Computed values

compound; space group; method; result
C12H16N2O3; P-1; r2SCAN + SOC; "valence spin splitting 0.00 meV; valence spin splitting coefficient α 0.00 eV Å; conduction spin splitting 0.00 meV; conduction spin splitting coefficient α 0.00 eV Å"
Y5PdCu4; P4/mmm; r2SCAN; resistivity times mean free path along worst axis 21.8 ×10⁻¹⁶ Ω m²
Mg5Ge2Bi2; Cmce; r2SCAN; states at the Fermi level 0.24 per eV per atom
ErAsTe; Pnma; r2SCAN; "electron density of states mass 0.32 m_e; effective density of conduction states at 300 K 4.5e+18 per cm³; distance to the next conduction band 0.00 eV; hole mass 0.37 m_e; hole density of states mass 1.3 m_e; effective density of valence states at 300 K 3.8e+19 per cm³"
rock-salt NdP; -; r2SCAN; "mean Bader charge (Nd) 1.73 e; mean Bader charge (P) -1.73 e"
Ce2Th3PuP6; C2/m; r2SCAN; states at Fermi level with spin-orbit coupling 0.82 per eV per atom
C4H14CdCl4N2; P2_1/c; r2SCAN+rVV10 shifted to the HSE06 gap; "onset of direct absorption at 1 per μm 5.35 eV; calculated onset above band gap 0.46 eV; onset of direct absorption at 10 per μm 5.58 eV; direct absorption at 589 nm 0.00 per μm; efficiency of an ideal solar cell 0.5 μm thick by direct absorption 0.0 %"
GdYO2S; P3m1; r2SCAN shifted to the HSE06 gap; "refractive index at long wavelengths 2.17; electronic permittivity 4.70; refractive index at 589 nm 2.23; birefringence at long wavelengths 0.004; birefringence at 589 nm 0.004; Abbe number 29"
Y4Pd3Au; Pmm2; r2SCAN; "shear modulus 27.8 GPa; Young's modulus 75.5 GPa; Poisson ratio 0.36; density 7.97 g/cm³; hydrostatic bulk modulus 88.1 GPa; universal anisotropy index 0.35"
ZrMoSi; I4/mmm; r2SCAN; "colour CIELAB (L*) 81; colour CIELAB (a*) -2; colour CIELAB (b*) 6; colour CIELAB (C*) 6"
Cs2SrV3F12; C2/m; r2SCAN+U; "other spins edge below the valence band top 4.81 eV; other spins edge above the conduction band bottom 1.80 eV"
C10H10N2O2; P21/c; r2SCAN+rVV10; "field gradient Vzz (O) 14.8 ×10²¹ V/m²; field gradient's asymmetry (O) 0.66; quadrupole coupling size (O) 9.17 MHz; highest NQR line (O) 2.57 MHz; field gradient Vzz (N) -9.23 ×10²¹ V/m²; field gradient's asymmetry (N) 0.44"
Al6C3N2; R-3m; HSE06 + SOC; effective density of valence states at 300 K 1.9e+20 per cm³
MgMnGa4Se8; P-4; r2SCAN+rVV10; "electrons per atom (filled shells, Mn 3d) 5.3; band centre from the valence band top (filled shells, Mn 3d) -2.51 eV; electrons per atom (filled shells, Ga 4s) 1.0; band centre from the valence band top (filled shells, Ga 4s) -7.07 eV; electrons per atom (filled shells, Ga 4p) 1.7; electrons per atom (filled shells, Se 4p) 4.6"
Yb2Pd2In; P4/mbm; r2SCAN; "shear modulus 30.8 GPa; Young's modulus 81.6 GPa; Poisson ratio 0.32; density 10.3 g/cm³; hydrostatic bulk modulus 76.6 GPa; universal anisotropy index 0.57"
EuY2UN4; P2_1/m; r2SCAN; volume 15.1 Å³/atom
SrAg3Si; P4/nmm; r2SCAN; "width of hyperbolic range 0.00 eV; mean interband ε2 from 800 to 2500 nm 16"
CaAgAs; P21/m; r2SCAN; calculated band gap 0.00 eV
BaAg2TiS4; I222; r2SCAN shifted to the HSE06 gap; "refractive index at 589 nm (along a) 2.87; refractive index at 589 nm (along b) 3.00; refractive index at 589 nm (along c) 2.63"
Rb3NaV2O7; C2/m; r2SCAN; calculated least direct gap 3.93 eV
La6Ni4RuAl3Sn; P-6m2; r2SCAN; density 6.67 g/cm³
Sc4PSeS2; P2/m; r2SCAN; elastic constant (C46) 23.8 GPa
BaZnAlGe2; I-4m2; r2SCAN; "interband ε2 (3 eV) 24; interband ε2 (5 eV) 8.3"
CaMg3Zn3; P63/m; r2SCAN; "nearest neighbours (Zn–Zn) 2.74 Å; nearest neighbours (Mg–Zn) 2.75 Å; nearest neighbours (Ca–Zn) 3.00 Å"